Computed values

When trigonal silicon diselenide [#164] is calculated with HSE06, the theoretical direct band gap is 1.82 eV and the theoretical Eg^SOC is 1.04 eV. Measurements on SiSe2 (phase not stated) find a band gap of 2.4 eV.

We ran HSEsol on trigonal O6 Sn1 Ti2 [#162] and found that its theoretical direct band gap is 4.06 eV, its theoretical Eg^SOC is 3.55 eV and its calculated density is 5.48 g/cm3.

We ran HSE06 on Bi3GaO6 [Cmc21] and found that its theoretical direct band gap is 3.79 eV.

We ran HSE06 on inverse spinel magnesium gallate [#74] and found that its theoretical direct band gap is 4.53 eV and its theoretical Eg^SOC is 4.52 eV.